When the abstraction reaction IrCl(CO)₃ + H → Ir(CO)₃ + HCl in the gas phase is calculated with transition-state theory with Eckart tunneling on r2SCAN-D4//ωB97X-D3(BJ) (remark: not checked against measurements; overstated, as the saddle lies below the reactants; strong spin-orbit coupling is left out), the log10 of the high-pressure-limit rate constant (cm³ molecule⁻¹ s⁻¹) at 100 °C is -8.7, the log10 of the high-pressure-limit rate constant (cm³ molecule⁻¹ s⁻¹) at 200 °C is -8.6, the log10 of the high-pressure-limit rate constant (cm³ molecule⁻¹ s⁻¹) at 300 °C is -8.6 and the log10 of the high-pressure-limit rate constant (cm³ molecule⁻¹ s⁻¹) at 400 °C is -8.5.
When a Zn atom (bonded to 5 O; to 4 O without the defect; 2.49 Å from the defect) at interstitial H (charge -1; as a hydroxyl; nearest metals Ga at 2.4 Å, Zn at 2.5 Å, Ga at 2.6 Å, Zn at 2.6 Å and Zn at 3.0 Å) in low-density amorphous InGaZnO₄ (5.24 g/cm³) is calculated with LAK on r2SCAN geometries (remark: such values missed their lab check; a learned potential made the glass; metals trap two of the electrons, and in HSE06 such forms are almost never as stable as charge +1; includes a lasting rearrangement of the glass), the nuclear quadrupole coupling constant C_Q of ⁶⁷Zn is 23.7 MHz.
When HfI4 adsorbed on hydroxylated monoclinic HfO2(-111), with 2.3 terminal OH and 2.3 bridging OH per nm² (coverage 0.76 per nm², intact) is calculated with RPBE-D3//r2SCAN+rVV10 (remark: not checked against measurements; at best metastable, as a reacted form is lower in r2SCAN+rVV10; a bond of the surface opens), the adsorption energy, negative when adsorption is favourable is -2.38 eV.
When interstitial Cd in a-SiCN:H with 39 at.% H (charge state +2, E_F at midgap, averaged over the lowest-energy site of each cell) is calculated with DFT (r2SCAN) (remark: not checked against measurements; the glass is a bond-switching model; the glass settled further in some cells), the solution energy with respect to elemental bulk Cd is 3.56 eV and the solution energy relative to a free Cd atom is 2.49 eV.